{"compound": "SnHBr2⁻ formation by electron attachment to gas-phase SnH2Br2 with loss of a neutral hydrogen atom", "method": "B2GP-PLYP-D3(BJ)//ωB97X-D3(BJ)", "remark": "not checked against measurements", "thermochemical threshold energy at 0 K [eV]": -0.42}
{"compound": "the gas-phase dissociative electron attachment e⁻ + BMe2(NCO) → BMe2⁻ + NCO", "method": "CCSD(T)//ωB97X-D3(BJ)", "remark": "not checked against measurements", "thermochemical threshold energy at 0 K [eV]": 5.70}
{"compound": "gas-phase dissociative ionization e⁻ + SnEtCl3 → SnEtCl2⁺ + Cl + 2 e⁻", "method": "B2GP-PLYP-D3(BJ)//ωB97X-D3(BJ)", "remark": "not checked against measurements", "thermochemical threshold energy at 0 K [eV]": 11.34}
{"compound": "gas-phase dissociative ionization e⁻ + Mo(O)MeCl → MoMeCl⁺ + O + 2 e⁻", "method": "CCSD(T)//ωB97X-D3(BJ)", "remark": "not checked against measurements; some of this molecule's thresholds have a large triples correction", "thermochemical threshold energy at 0 K [eV]": 14.91}